First-principles data

r2SCAN gives a Zn atom (bonded to 4 O; 2.67 Å from the defect) at interstitial H (charge +1; as a hydroxyl; nearest metals Zn at 2.3 Å, Zn at 2.6 Å, Zn at 2.6 Å, Zn at 2.7 Å and Ga at 2.8 Å) in am-InGaZnO₄ (remark: not checked against measurements; a learned potential made the glass; without the cell's charged background, about 0.2 eV higher per unit of positive charge; with the core hole its sign may differ) a ΔEB(Zn 1s, initial state) with respect to the pristine-film Zn average of -0.42 eV and a Zn 1s binding energy shift without final-state effects, relative to the same atom in the absence of the defect of -0.06 eV.